* CaZn₂Si₂ (I4/mmm, no. 139), As atom occupying a Si lattice site (AsSi), 1 of 10 replaced: GGA-PBEsol near-Fermi-level density of states (DOS, window half-width ≈ 0.4 eV) 0.285 states/eV per atom
* Ti2AlSn (P4/mmm), Mo substituting for Ti, 1 in 16: r2SCAN+D3(BJ) near-Fermi-level density of states (DOS, window half-width ≈ 0.4 eV) 0.643 states/eV per atom
* Ti₄CoCu₃ (I4mm, no. 107): rev-vdW-DF2 near-Fermi-level density of states (DOS, window half-width ≈ 0.4 eV) 0.931 states/eV per atom
* ZrCoNiZn (F4̄3m, no. 216), neutral antisite Ni on the Co sublattice (NiCo), simulation box of 32 atoms: GGA-PBEsol near-Fermi-level density of states (DOS, window half-width ≈ 0.4 eV) 0.738 states/eV per atom, spin polarisation near the Fermi level 3.91 %
* Ba₅LaO₆ (C2/m, no. 12), neutral Ba vacancy (VBa) (site 3 of 3), simulation box of 36 atoms: r2SCAN meta-GGA near-Fermi-level density of states (DOS, window half-width ≈ 0.4 eV) 0.116 states/eV per atom
* Y₃Cu₂In₃ (P31m, no. 157), neutral antisite Cu on the In sublattice (CuIn), simulation box of 24 atoms: optB88-vdW near-Fermi-level density of states (DOS, window half-width ≈ 0.4 eV) 0.688 states/eV per atom
* Co₄CuAl₅ (C2/m, no. 12): GGA-PBEsol near-Fermi-level density of states (DOS, window half-width ≈ 0.4 eV) 0.542 states/eV per atom
* Sr₂MgGa₇ (P4̄m2, no. 115), neutral Ga vacancy (VGa) (site 2 of 5), simulation box of 30 atoms: HSE06 hybrid DFT near-Fermi-level density of states (DOS, window half-width ≈ 0.4 eV) 0.246 states/eV per atom
* Ti₂Rh (I4/mmm, no. 139), In atom occupying a Rh lattice site (InRh), 5.56% In doping: r2SCAN meta-GGA near-Fermi-level density of states (DOS, window half-width ≈ 0.4 eV) 0.574 states/eV per atom
* Y4PdGa12 (Im-3m), Sc substituting for Y, 25% Sc: r2SCAN meta-GGA near-Fermi-level density of states (DOS, window half-width ≈ 0.4 eV) 0.255 states/eV per atom
* Al3BN2P2 (P3m1), neutral B-on-Al antisite (site 2 of 3), 32-atom cell: r2SCAN-L near-Fermi-level density of states (DOS, window half-width ≈ 0.4 eV) 0.073 states/eV per atom
* dihafnium silicide (Hf₂Si) (I4/mcm, no. 140): GGA-PBEsol near-Fermi-level density of states (DOS, window half-width ≈ 0.4 eV) 0.480 states/eV per atom
* Y₅PtS₄ (I4/mmm, no. 139): r2SCAN meta-GGA near-Fermi-level density of states (DOS, window half-width ≈ 0.4 eV) 0.496 states/eV per atom
* rocksalt ytterbium phosphide, neutral interstitial P (Pᵢ), simulation box of 32 atoms: GGA-PBEsol near-Fermi-level density of states (DOS, window half-width ≈ 0.4 eV) 4.989 states/eV per atom
* C15 TiCo₂ (Fd3̄m, no. 227): HSE06 hybrid DFT near-Fermi-level density of states (DOS, window half-width ≈ 0.4 eV) 0.893 states/eV per atom
* Ge5Si2C9 (Pm), Li substituting for Si (next to 1 C), 25% Li: GGA-PBEsol near-Fermi-level density of states (DOS, window half-width ≈ 0.4 eV) 0.158 states/eV per atom
* Ta₈CdRh₂₃ (P4/mmm, no. 123): HSE06 hybrid DFT near-Fermi-level density of states (DOS, window half-width ≈ 0.4 eV) 0.404 states/eV per atom
* NiCu₃ (I4/mmm, no. 139): WC near-Fermi-level density of states (DOS, window half-width ≈ 0.4 eV) 0.624 states/eV per atom
* IrRhZnAl (P4̄3m, no. 215): BEEF-vdW near-Fermi-level density of states (DOS, window half-width ≈ 0.4 eV) 0.332 states/eV per atom
* CuIn₂Sn₂ (C2/c, no. 15), neutral interstitial Sn (Snᵢ), simulation box of 30 atoms: r2SCAN meta-GGA near-Fermi-level density of states (DOS, window half-width ≈ 0.4 eV) 0.395 states/eV per atom
* ScIrNiIn (F4̄3m, no. 216): HSE06 hybrid DFT near-Fermi-level density of states (DOS, window half-width ≈ 0.4 eV) 0.438 states/eV per atom
* Hf₃ZrN₄ (P6̄m2, no. 187), S atom occupying a N lattice site (SN) (next to 6 Hf), 1 of 16 replaced: v2-sregTM near-Fermi-level density of states (DOS, window half-width ≈ 0.4 eV) 0.264 states/eV per atom
* Mg₄RhNi (I422, no. 97), neutral Mg vacancy (VMg), simulation box of 24 atoms: DFT-LDA near-Fermi-level density of states (DOS, window half-width ≈ 0.4 eV) 0.488 states/eV per atom
* Ta₅W₂VC₈ (Cm, no. 8), neutral C vacancy (Vac_C) (next to 3 Ta and 3 W), simulation box of 48 atoms: mBEEF near-Fermi-level density of states (DOS, window half-width ≈ 0.4 eV) 0.349 states/eV per atom